r2SCAN ΔSCF on r2SCAN+rVV10 geometries gives a C atom (bonded to 3 H and Al; one of 2 alike) of intact adsorbed AlMe2(OiPr) on bare m-ZrO2(-111) surface (θ = 0.75 nm⁻²) (remark: not checked against measurements) a core-level C 1s binding-energy shift (relative to C bonded to 3 H and Al in gaseous AlMe2(OiPr)) of -1.01 eV, an initial-state part of the C 1s shift (relative to C bonded to 3 H and Al in gaseous AlMe2(OiPr)) of 0.30 eV and a final-state (screening) part of the C 1s shift (relative to C bonded to 3 H and Al in gaseous AlMe2(OiPr)) of -1.31 eV.

rev-vdW-DF2//r2SCAN+rVV10 gives the reaction N(g) → N(surface) on N/CoSi2(111) (Si-Co-Si trilayer termination) at 16.4 N nm⁻², from the clean surface (A = 1.10 nm² per surface cell) (remark: not checked against measurements; a rebuilt layer, which a real surface needn't reach; r2SCAN+rVV10's magnetism here may be an artefact) a mean reaction energy (from zero up to this coverage) of -6.40 eV.

r2SCAN+rVV10 on rescaled rev-vdW-DF2 geometries gives boron diffusion from below toward the Ir(100) surface (1.7 B atoms/nm², from the lowest-energy site at a depth of 2.15–4.3 Å to the lowest-energy site within 2.15 Å below the surface) (remark: not checked against measurements; the real surface reconstructs, unlike this one; the saddle leads to a state with a displaced host atom; not the effective barrier, as the route passes a lower minimum that would trap the atom) an energy of the saddle point relative to the starting site (without zero-point energy) of 1.59 eV.

r2SCAN meta-GGA gives V_Ga close to the coherent Al0.5Ga0.5N/GaN(0001) heterointerface, Al0.5Ga0.5N strained to GaN (3.6 Å deep into the GaN at interface 1 (Ga-face (0001) GaN vs Al0.5Ga0.5N), site with 4 N neighbours, Fermi energy at the GaN VBM, α-Ga as the Ga reservoir) (remark: one site in one model; a broken-symmetry spin state; not checked against measurements) a formation energy (charge +1) of 7.39 eV.

harmonic transition-state theory on rev-vdW-DF2 predicts that the elementary step SiI3N(CH3)2* → SiI2N(CH3)2* + I* on the Si-terminated (210) surface of HfSi (cell with b < c < a) (remark: this method missed its lab check on barriers; it probably has a faster way to split; further bonds break past the saddle) has a log10 of the backward rate constant in s⁻¹ (300 °C, per site at unit coverages) of 1.7 and a log10 of the reaction probability per collision from the gas (300 °C) of 0.0.

rev-vdW-DF2 predicts that the reaction AlH(N(CH3)3)* → AlH* + N(CH3)3* on Al/Cu-terminated η2-CuAl(001) (axes b < c < a) has a Al-N distance in the transition state (breaking bond) of 3.16 Å, a magnitude of the transition state's imaginary frequency (rigid slab) of 37 cm-1, a net Bader charge on the adsorbate in the transition state of -0.25 e and a zero-point correction to the forward barrier of -0.08 eV.

r2SCAN+rVV10 gives an individual In atom on the (111) surface of Au a distance to the nearest Au atom (at the easiest hop's saddle) of 2.78 Å, a height above the clean surface's outermost atom (at the easiest hop's saddle) of 2.31 Å, a Bader charge (at the easiest hop's saddle) of 0.59 e and a magnitude of its Hirshfeld spin moment (at the easiest hop's saddle) of 0.00 μB.

DFT (PBEsol) predicts that the band of the Mo-O stretch of O bonded to Mo (one mode per cell) at the reacting site before the step O-MoOCl3* + H → O-MoOCl2* + HCl (earlier: MoOCl4 binds at O-H and loses Cl as HCl) on α-cristobalite SiO2(101) surface with 4.9 single silanol groups per nm² (A_cell = 1.6 nm²) (remark: not checked against measurements; rough, from few k-points) has an infrared intensity (per cell, summed over both in-plane directions) of 80 km/mol.